DFT results

| Compound | Space group | Case | Functional | Remark | Result |
|---|---|---|---|---|---|
| Mn21Au2C6 | Cm, monoclinic | mid pair | DFT (PBEsol) | doubtful | minimum Au–Au separation 3.516 angstrom |
| β-GaSe | P63/mmc | Cr substituting for Ga, 1 in 16 | HSE06+D3(BJ) | - | theoretical ε(lowest unoccupied) − ε(highest occupied) 0.000 eV |
| HfZr2MoN4 | P3m1 | C substituting for N (next to 3 Hf and 3 Mo), 1 in 16 | PET-MAD-S 1.6 (machine-learned potential) | - | substitutional energy 0.86 eV |
| ZnAg5Nb2S8 | P1, triclinic | dopants close together | DFT (PBEsol) | doubtful: the moment doesn't fit the electron count, so bands are partly filled on this k-mesh | total magnetization of the cell 1.5 μB; largest on-site spin moment 0.364 μB |
| Hf3ZrTaS10 | P3m1 | neutral S vacancy (site 5 of 10), 45-atom cell, from the pure elements | DFT-LDA | doubtful: it includes the strain energy of another functional's geometry | E_f 3.60 eV |
| SrInAlTe4 | - | film, in (100) orientation,, ca. 12 Å thick, in the ordered crystal's own setting, outermost Te sites occupied by S | HSE06 hybrid DFT | - | theoretical lowest direct bandgap 2.174 eV |
| V2Se3 | - | neutral Vac_Se (site 3 of 3) in a sheet, 30 atoms per supercell | r²SCAN+SOC | - | work function Φ 5.01 eV |
| BaYPt2P2 | P-3m1, trigonal | - | v2-sregTM | - | theoretical energy gap 0.00 eV |
| SnSi6C7 | R3 | - | GFN1-xTB (tight binding) | - | stiffness matrix element C13 88.27 GPa; stiffness matrix element C33 414.1 GPa; stiffness matrix element C44 110.3 GPa; VRH Poisson's ratio 0.237; empirically predicted hardness HV 18.90 GPa |
| CsAlH2 | Cmcm | - | DFT (PBEsol) | - | formation energy from the elements -0.20 eV atom⁻¹ |
| B2 ruthenium aluminide | Pm-3m, cubic | Pd_Al, 1/16 substitution | r²SCAN+SOC | - | D(E) averaged from about 0.4 eV below to about 0.4 eV above EF 0.762 states/eV per atom |
| TiPd4 (001) surface | I4/m, tetragonal | film thickness 5.8 Å | r²SCAN+SOC | - | E_surf 1.79 J m⁻² |
| InSn2Sb (110) surface | I-42d, tetragonal | film thickness 7.0 Å | DFT-LDA | doubtful: the k-mesh, or the interpolation on it, may be too coarse | work function Φ 4.44 eV |
| Na9Ta2VTe12 | P3m1, trigonal | - | DFT (PBEsol) | - | me* 0.53 m₀ |
| W2Se3Te | P-6m2, hexagonal | neutral W_Te, 48 atoms per supercell | r²SCAN+rVV10 | - | mean outward relaxation of the nearest neighbours around the defect -0.158 angstrom; maximum displacement of a host atom from its unrelaxed position 0.158 angstrom |
| CaNi4B | P6/mmm, hexagonal | Al_B, 1/6 substitution | PET-OMAD-S (machine-learned potential) | - | substitutional energy 1.19 eV |
| Sr6Pt2Pd | P-31m | - | MACE-MPA-0 (machine-learned potential) | - | formation energy from the elements -0.59 eV atom⁻¹ |
| Nb2RuAl3 (10-10) surface | P63/mmc, hexagonal | film thickness 4.5 Å | MGGAC | - | work function Φ 3.87 eV |
| OsRuP4 (110) surface | P2/m, monoclinic | film thickness 10.1 Å | HSEsol+SOC | doubtful: it includes the strain energy of another functional's geometry | E_surf 2.04 J m⁻² |
| Ag2HgSnS2Se2 | P1, triclinic | - | optPBE-vdW | - | mean atomic volume 27.5 Å^3/atom |
| W6Mo (101) surface | I4/mmm, tetragonal | film thickness 9.4 Å | HSE06 hybrid DFT | - | work function Φ 3.95 eV |
| Ta4V4Pd | Cm, monoclinic | - | r2SCAN meta-GGA | - | mean atomic volume 15.6 Å^3/atom |
| Cd3HgSe4 | Pm, monoclinic | Ga_Cd (site 1 of 3), 1/12 substitution | DFT (PBEsol) | - | theoretical ε(lowest unoccupied) − ε(highest occupied) 0.000 eV |
| Si7C | I-42m | (100) surface, 7.8 Å film | HSE06 hybrid DFT | - | ionization potential (IP) 5.00 eV |